Mg₇HfSn₇GeF₄₈ [R3], gap: HSE06, wavelength: 589, thickness: 500 by r2SCAN with independent particles and HSE06's gap -> polarization anisotropy of the absorption onset 0.01 eV, abs. coeff. (589 nm) 0.00 per μm, photovoltaic efficiency limit for an absorber thickness of 500 nm 0.0 %, high-frequency dielectric constant ε∞ in the independent-particle approximation 2.11, Abbe number 55.0
Gd8Si4O19 [P1], gap: HSE06, wavelength: 589, thickness: 500 by r2SCAN with independent particles and HSE06's gap -> polarization anisotropy of the absorption onset 0.03 eV, abs. coeff. (589 nm) 0.00 per μm, photovoltaic efficiency limit for an absorber thickness of 500 nm 0.0 %, high-frequency dielectric constant ε∞ in the independent-particle approximation 3.61, Abbe number 41.3
wadsleyite (Mg2SiO4) [Imma], gap: HSE06, wavelength: 589, thickness: 500 by r2SCAN with independent particles and HSE06's gap -> polarization anisotropy of the absorption onset 0.45 eV, abs. coeff. (589 nm) 0.00 per μm, photovoltaic efficiency limit for an absorber thickness of 500 nm 0.0 %, high-frequency dielectric constant ε∞ in the independent-particle approximation 2.75, Abbe number 79.4
Li6MgTe4 [Cmcm], gap: HSE06, wavelength: 589, thickness: 500 by r2SCAN+rVV10 with independent particles and HSE06's gap -> polarization anisotropy of the absorption onset 0.03 eV, abs. coeff. (589 nm) 0.00 per μm, photovoltaic efficiency limit for an absorber thickness of 500 nm 0.6 %, high-frequency dielectric constant ε∞ in the independent-particle approximation 4.82, Abbe number 14.6
LiBC [P63/mmc], gap: HSE06, wavelength: 589, thickness: 500 by r2SCAN with independent particles and HSE06's gap -> polarization anisotropy of the absorption onset 0.00 eV, abs. coeff. (589 nm) 46.46 per μm, photovoltaic efficiency limit for an absorber thickness of 500 nm 19.1 %, high-frequency dielectric constant ε∞ in the independent-particle approximation 9.29
Cs₈Mg₃₂Sb₃As₂₁ [P4/mmm], gap: HSE06, wavelength: 589, thickness: 500 by r2SCAN with independent particles and HSE06's gap -> polarization anisotropy of the absorption onset 0.54 eV, abs. coeff. (589 nm) 1.32 per μm, photovoltaic efficiency limit for an absorber thickness of 500 nm 18.1 %, high-frequency dielectric constant ε∞ in the independent-particle approximation 7.00
RbSbS₃ [P2₁], gap: HSE06, wavelength: 589, thickness: 500 by r2SCAN+rVV10 with independent particles and HSE06's gap -> polarization anisotropy of the absorption onset 0.20 eV, abs. coeff. (589 nm) 0.00 per μm, photovoltaic efficiency limit for an absorber thickness of 500 nm 8.6 %, high-frequency dielectric constant ε∞ in the independent-particle approximation 5.50
Sc2Ge2O7 [Fd-3m], gap: HSE06, wavelength: 589, thickness: 500 by r2SCAN with independent particles and HSE06's gap -> polarization anisotropy of the absorption onset 0.00 eV, abs. coeff. (589 nm) 0.00 per μm, photovoltaic efficiency limit for an absorber thickness of 500 nm 0.0 %, high-frequency dielectric constant ε∞ in the independent-particle approximation 3.96, Abbe number 44.1
Ca₁₂Ti₁₁H₂O₃₃ [P1], gap: HSE06, wavelength: 589, thickness: 500 by r2SCAN+U with independent particles and HSE06's gap -> polarization anisotropy of the absorption onset 0.21 eV, abs. coeff. (589 nm) 0.00 per μm, photovoltaic efficiency limit for an absorber thickness of 500 nm 0.3 %, high-frequency dielectric constant ε∞ in the independent-particle approximation 4.67, Abbe number 18.6
MnHfO₃ [R3c], gap: HSE06, wavelength: 589, thickness: 500 by r2SCAN+U with independent particles and HSE06's gap -> polarization anisotropy of the absorption onset 0.23 eV, abs. coeff. (589 nm) 0.00 per μm, photovoltaic efficiency limit for an absorber thickness of 500 nm 0.0 %, high-frequency dielectric constant ε∞ in the independent-particle approximation 4.10, Abbe number 36.7
zinc-blende GaAs [F-43m], gap: G0W0, wavelength: 589, thickness: 500 by r2SCAN with independent particles and G0W0's gap -> polarization anisotropy of the absorption onset 0.00 eV, abs. coeff. (589 nm) 4.21 per μm, photovoltaic efficiency limit for an absorber thickness of 500 nm 29.6 %, high-frequency dielectric constant ε∞ in the independent-particle approximation 10.40; vs experiment: electronic permittivity = 11